{"formula": "rutile modification of TiO₂", "case": "epitaxial (001) film, +3% in-plane biaxial strain, I4̄ symmetry", "xc": "DFT-LDA", "remark": "not checked against measurements", "strain energy relative to the unstrained cell [meV per formula unit]": 60.2, "mean biaxial stress (negative if compressive) [GPa]": 9.3}